DFT results

According to r2SCAN meta-GGA, Ni2PtAu [P4/nmm] has a mean Bader basin volume V_Bader of Ni of 10.4 Å³, a mean Bader basin volume V_Bader of Pt of 16.4 Å³ and a mean Bader basin volume V_Bader of Au of 17.2 Å³.
According to r2SCAN meta-GGA, Zr2Ir [Pnma] has a mean Bader basin volume V_Bader of Zr of 15.3 Å³ and a mean Bader basin volume V_Bader of Ir of 31.0 Å³.
According to r2SCAN meta-GGA, AcAmN2 [R-3m] has a mean Bader basin volume V_Bader of Ac of 22.6 Å³, a mean Bader basin volume V_Bader of Am of 18.7 Å³ and a mean Bader basin volume V_Bader of N of 15.5 Å³.
At the r2SCAN meta-GGA level, Y4Ru3Cu [P4/mmm] shows a mean Bader basin volume V_Bader of Y of 14.8 Å³, a mean Bader basin volume V_Bader of Ru of 26.0 Å³ and a mean Bader basin volume V_Bader of Cu of 20.8 Å³.
At the r2SCAN+rVV10 level, C11H5AuCl2F5N [P-1] shows a mean Bader basin volume V_Bader of N of 12.1 Å³, a mean Bader basin volume V_Bader of H of 6.1 Å³, a mean Bader basin volume V_Bader of Au of 18.8 Å³, a mean Bader basin volume V_Bader of C of 9.9 Å³, a mean Bader basin volume V_Bader of Cl of 27.7 Å³ and a mean Bader basin volume V_Bader of F of 15.4 Å³.
According to r2SCAN+U, lammerite (Cu3(AsO4)2) [P21/c] has a mean Bader basin volume V_Bader of Cu of 10.1 Å³, a mean Bader basin volume V_Bader of As of 7.4 Å³ and a mean Bader basin volume V_Bader of O of 12.9 Å³.
According to r2SCAN+rVV10, BaLa2Ge2S8 [Cc] has a mean Bader basin volume V_Bader of Ba of 27.2 Å³, a mean Bader basin volume V_Bader of La of 21.3 Å³, a mean Bader basin volume V_Bader of Ge of 12.2 Å³ and a mean Bader basin volume V_Bader of S of 30.0 Å³.
According to r2SCAN meta-GGA, Y3Al4 [Cmcm] has a mean Bader basin volume V_Bader of Y of 18.4 Å³ and a mean Bader basin volume V_Bader of Al of 27.4 Å³.